the reaction TaF* + H* → Ta* + HF* on Al-terminated Al3Ta(110) by rev-vdW-DF2 (remark: this method puts whole depositions too far uphill) → reaction energy relative to isolated adsorbed species, without coadsorbate interactions 1.97 eV
aqueous [Si(C<sub>2</sub>H<sub>3</sub>O<sub>2</sub>)<sub>2</sub>(OH)<sub>4</sub>]²⁻ ion, octahedral, singlet, ligand bound by 2 carboxyl O; ligand, in any protonation state: acetate by B3LYP-D4/C-PCM with no outer waters → bond distance from silicon to the nearest carboxyl oxygen of the ligand 1.996 Å, longest Si–O coordination bond length to a carboxyl donor atom 2.008 Å, shortest bond distance r(Si–OH) 1.721 Å, Si–OH bond length (max) 1.749 Å
low quartz (SiO<sub>2</sub>), arsenic-hydrogen pair (As<sub>Si</sub>–H<sub>i</sub>), charge 0, atom: Si with 4 O at 1.60 to 1.63 Å, 2.2 Å from the defect by r²SCAN → ground-state Bader charge of Si 3.22 e, defect-induced change in the Bader charge on silicon -0.01 e
polar orthorhombic (Pca21) ZrO2 with Ca on 6.25% of the cation sites and compensating vacancies on 3.12% of the O sites, stress-free, one quasi-random Zr30Ca2O62 cell, uniform polarization reversal with the polar and spacer layers swapping roles by r²SCAN+rVV10 (remark: the polar phase is strongly distorted; includes an atom's hop to another site) → transition-state cell volume normalised by the number of cation sites 34.14 Å3, theoretical E<sub>gap</sub> (at the transition state) 4.0 eV
bare (0001) face of ruthenium, reaction Hf(MeCp)2Me(OMe) → C14H19HfO* + H* (by C-H scission; Hf(MeCp)2Me(OMe) = methoxo(methyl)bis(methylcyclopentadienyl)hafnium) at a full inhibitor layer of acetic acid (bound by AcOH → C2H3O2* + ½ H2; 7.6 per nm²), 1.57 nm² supercell, gas pressure 10 Pa by transition-state theory on rev-vdW-DF2//r²SCAN+rVV10 (remark: not checked against measurements; from a constrained structure, not a true saddle; the final products' energy is unknown; the inhibitors move aside, over an unknown barrier; with estimated vibrations) → log10 of the site-normalized net reaction rate in s⁻¹ at 150 °C, with competing channels neglected -50.8, log10 of the site-normalized net reaction rate in s⁻¹ at 250 °C, with competing channels neglected -42.0, log10 of the site-normalized net reaction rate in s⁻¹ at 350 °C, with competing channels neglected -35.9
Ge(110) surface with each topmost Ge atom bonded to one H atom, etch step (*Ge)(*GeH)2GeH + HF(g) → (*GeH)2GeHF + *GeH (HF breaking the Ge-Ge back bond), in-plane cell area of 1.36 nm² by r²SCAN+rVV10 (remark: so low a frequency is only rough) → transition-state imaginary frequency ν‡ (lower limit) 168 1/cm
amorphous InGaZnO4 of low density (5.24 g/cm³), Zn atom (neighbours O at 1.96, 1.98 and 1.98 Å; nearest metal Zn at 2.94 Å; 1.77 Å from the defect) at an O vacancy (charge +1; the missing O was bonded to 2 Ga and 1 Zn; nearest metals Zn at 1.8 Å, Ga at 1.8 Å, Ga at 2.8 Å, Ga at 3.7 Å and In at 3.9 Å) by LAK on r²SCAN geometries (remark: not checked against measurements; a learned potential made the glass; the isotropic part lacks core polarization; this form is never the stable one in HSE06) → A<sub>iso</sub>(⁶⁷Zn) 77.0 MHz, principal value of A(⁶⁷Zn) with the smallest magnitude 69.0 MHz, intermediate-magnitude principal value of the ⁶⁷Zn hyperfine tensor 74.0 MHz, ⁶⁷Zn hyperfine principal value (largest in magnitude) 87.0 MHz
zinc blende AlN with In on 8.33% of the cation sites, stress-free, one quasi-random Al44In4N48 cell by HSE06 on r²SCAN+rVV10 geometries (remark: not checked against measurements) → ΔE relative to wurtzite 53.6 meV per formula unit
addition channel of the gas-phase MoOF<sub>4</sub> + HCl reaction leading to Mo(OH)ClF<sub>4</sub> by r²SCAN-D4//ωB97X-D3(BJ) (remark: not checked against measurements) → ΔH‡(298 K) relative to separated reactants on the singlet surface 79.8 kJ/mol
single Ru adatom on the Co_0.75Zn_0.25 top layer of Co(0001) by RPBE (remark: the added element's arrangement is assumed) → shortest interatomic distance to Co at the equilibrium adsorption site (lowest in energy) 2.38 Å, height above the topmost atom of the clean surface at the most stable adsorption site 1.43 Å, QTAIM (Bader) charge at the minimum-energy site -0.15 e, absolute Hirshfeld spin moment of the adatom at its most stable site 2.10 μB
the gas-phase dissociative electron attachment e⁻ + WF4Cl → WF3Cl + F⁻ by ωB97M-V//ωB97X-D3(BJ) (remark: not checked against measurements; a ground state's spin is unsure) → 0 K thermochemical threshold energy 1.45 eV
bare, smooth B20-CoSi (201) facet ending in a silicon layer, cleaved so that the top layer lies 0.37 Å above the next layer, (Si), 1×1 cell by r²SCAN (remark: not checked against measurements; leaves out conduction by topological surface states; a lower electronic state was found but not used) → proportion of electrons scattered into another band on reflection 0.33
amorphous Al2O3 with 7.2 OH per nm², reaction [C2H3O2]* + Ru(tmm)(CO)3 → [C2H3O2]Ru(tmm)(CO)2* + CO (Ru(tmm)(CO)3 = tricarbonyl(trimethylenemethane)ruthenium) at a full inhibitor layer of acetic acid (bound by AcOH + OH* → C2H3O2* + H2O; 5.4 per nm²), 1.11 nm² cell, gas at 10 Pa by transition-state theory on HSE06-D3(BJ)//r²SCAN+rVV10 (remark: not checked against measurements; an unconfirmed saddle; one patch of a glass that a learned potential made; the reference layer relaxed to a lower form; the slab has a lower form; with estimated vibrations) → log10 of the site-normalized net reaction rate in s⁻¹ at 150 °C, with competing channels neglected -17.0, log10 of the site-normalized net reaction rate in s⁻¹ at 250 °C, with competing channels neglected -14.1, log10 of the site-normalized net reaction rate in s⁻¹ at 350 °C, with competing channels neglected -12.1
adsorbed Si<sub>2</sub>H<sub>6</sub> on NiSi(111) (mixed Ni/Si termination, 2.6 Si/nm² preadsorbed), A = 1.16 nm² by r²SCAN+rVV10//rev-vdW-DF2 (remark: the same calculation in rev-vdW-DF2 missed its lab check on clean surfaces; an adsorbed state may be short-lived; it binds differently on the clean surface) → change in E<sub>ads</sub> with respect to the pristine surface (positive = less strongly bound) 0.23 eV
Fe [Im-3m, cubic], nitrogen diffusing interstitially, ferromagnetic state by PBEsol + harmonic transition-state theory on rescaled RPBE geometries and vibrations (remark: the same calculation in RPBE missed its lab check on diffusivities) → log₁₀ D (D in m²/s) at 100 °C -15.8, log₁₀ D (D in m²/s) at 400 °C -11.9, log₁₀ D (D in m²/s) at 800 °C -10.0, effective activation energy of diffusivity, −k<sub>B</sub> d(ln D)/d(1/T), at 400 °C 0.66 eV, common logarithm of the diffusion frequency factor D₀ in m²/s at 400 °C -7.0
one Ir atom on free-standing monolayer 1T-SnS2 with one S vacancy in the upper face by rev-vdW-DF2 on r²SCAN+rVV10 geometries (remark: not checked against measurements; from below, a trap on the path costs more to leave) → through-sheet diffusion barrier from above, starting at the landing site 1.80 eV, through-layer migration barrier for an atom landing on the lower face, relative to its landing site 1.88 eV
OH-terminated m-ZrO<sub>2</sub>(-111) (4.5 bridging OH nm⁻²), surface O atom (bonded to 2 H and Zr; donating an H bond to O; 0.5 Å above the adsorbate-free surface's top heavy atom) beside reacted EtCOOH (split into C3H5O2 (on Zr) and H (on O)), surface concentration Γ = 0.75 nm⁻² by r²SCAN on r²SCAN+rVV10 geometries (remark: other products may be lower) → ground-state Bader charge of O -1.35 e, atoms-in-molecules (AIM) charge on O with the core vacancy present and its charge counted -0.86 e
the gas-phase dissociative ionization e⁻ + SnF3 → SnF2⁺ + F + 2 e⁻ by CCSD(T)//ωB97X-D3(BJ) (remark: not checked against measurements) → 0 K thermochemical threshold energy 13.72 eV
AuAl<sub>2</sub> [Fm-3m, cubic], Au on Al's site paired with one Al vacancy by RPBE (remark: the same calculation in r2SCAN missed its lab check on diffusion in compounds) → migration barrier 0.77 eV, diffusion activation energy Q, E<sub>f</sub> + E<sub>m</sub>, stoichiometric composition at 300 °C 3.09 eV
a free-standing (100) film of 6 cation layers cut from monoclinic (P21/c) HfO2, with 3 H2O taken up on each face per 27 Å² cell by r²SCAN on r²SCAN+rVV10 geometries (remark: not checked against measurements) → energy measured from the monoclinic (P21/c) bulk and a reservoir of free H<sub>2</sub>O at 0 K -120.1 meV per cation
rock salt AlN with Mg on 4.17% of the cation sites and V on 2.08% of the cation sites, stress-free, one quasi-random Al45Mg2VN48 cell by r²SCAN+rVV10 (remark: this method missed its lab check) → ΔE relative to wurtzite 269.9 meV per formula unit
SiH<sub>2</sub>F<sub>2</sub>* decomposition to SiH<sub>2</sub>F* + F* on the Si termination of C49-TiSi<sub>2</sub>(021) in the a < c < b cell setting by harmonic transition-state theory on RPBE//rev-vdW-DF2 (remark: the reactant is unbound in this method, so this means little) → log10 of the rate constant of the forward reaction in s⁻¹ at 200 °C 3.6, log10 of the rate constant of the forward reaction in s⁻¹ at 300 °C 5.0, log10 of the rate constant of the forward reaction in s⁻¹ at 400 °C 6.0
NH<sub>3</sub> on RhAl(110) with mixed Al/Rh termination, A = 1.01 nm² by rev-vdW-DF2 (remark: at best metastable in rev-vdW-DF2) → electron work function at a surface coverage of 5.9 nm⁻² 2.59 eV, adsorbate Bader charge, averaged over the adlayer, at 5.9 adsorbates/nm² -0.07 e
polar orthorhombic Hf<sub>0.5</sub>Zr<sub>0.5</sub>O<sub>2</sub> (Pca2₁) with N on 6.25% of anion sites, charge-compensated by vacancies on 3.12% of O sites, zero stress, single Hf<sub>16</sub>Zr<sub>16</sub>O<sub>58</sub>N<sub>4</sub> SQS, lowest-energy unconstrained switching path found, 32 f.u. reversed by HSE06 on r²SCAN+rVV10 geometries (remark: not checked against measurements) → ferroelectric switching energy barrier 41.4 meV per formula unit